Computed values

Ba2Gd2O5 [P4mm], 155Gd Mössbauer spectrum
functional: r2SCAN
mean isomer shift against a source in SmPd3: 0.39 mm/s